DFT-r2SCAN predicts that UFe4Al8 (I4/mmm, No. 139) has a bulk modulus B0 of 117 GPa.

DFT-r2SCAN gives Ta5B2P (I4/mcm, No. 140) a nearest-neighbour B–B distance of 2.05 Å, a closest Ta–B contact distance of 2.41 Å and a closest Ta–P contact distance of 2.62 Å.

DFT-r2SCAN gives Co3Pt7 (C2/m) an enthalpy of formation of -0.12 eV/atom.

DFT-r2SCAN predicts that Sr2Rh3PtAs4 (P-4m2) has a volume of 19.1 A^3/atom.